Calculated properties

- padmaite (BiPdSe), (210) slab: RPBE WF 4.45 eV
- ScRe2O6 [P21/c]: r²SCAN B0 250 GPa
- tetragonal Os2Al3 [I4/mmm, #139]: r²SCAN magnetization M 0.00 μB/atom
- hexagonal Ti6ZnSn [P-6m2, #187]: r²SCAN magnetization M 0.01 μB/atom
- tetragonal Hf4C3N [I4/mmm, #139]: r²SCAN magnetization M 0.00 μB/atom
- monoclinic Fe6Ge5(20-1) [C2/m, #12]: r²SCAN E_surf 1.24 J/m^2
- α-CdIn2Se4: the study of doping limits (r2SCAN+rVV10, against HSE06's band edges) n-type Fermi-level limit below EC -0.35 eV, p-type pinning energy relative to the VBM 0.95 eV
- cubic YAl2(100) [Fd-3m, #227]: r²SCAN WF 3.24 eV
- monoclinic ScHf5N4 [C2/m, #12], F interstitial: LDA F binding energy (one added atom) 3.31 eV, volume occupied by a single inserted F atom 2.5 Å3, change in total magnetization of the cell upon insertion of one F atom 0.00 μB
- trigonal W2Ga(01-11) [P-3m1, #164]: r²SCAN adsorption energy of the undissociated N2 molecule with the r²SCAN meta-GGA -0.95 eV
- hexagonal Co3Ga(11-20) [P63/mmc, #194]: r²SCAN WF 4.53 eV
- tetragonal CuMg2InTe4 [I-42m, #121]: r2SCAN+rVV10 magnetization M 0.00 μB/atom
- monoclinic Cd2CoTeO6 [P21/c, #14]: r2SCAN+U shear modulus 59 GPa, Young's modulus (Y) 158 GPa
- zinc blende ZnSe(100): r²SCAN E_surf 0.60 J/m^2; vs expt.: ZnSe (F-43m): surface energy 0.6 J/m² ((110) face, fracture energy, fracture experiments)
- triclinic Ba16PbMn7I48 [P-1, #2]: r2SCAN+U+rVV10 cell volume per atom 40.3 A^3/atom
- monoclinic Sc15NbGe32 [Cm, #8]: r²SCAN density 5.87 g cm⁻³, E_compound − E_competing phases 24 meV per atom, atomization energy per atom 4.54 eV atom⁻¹, density of states at the Fermi energy 0.34 per eV per atom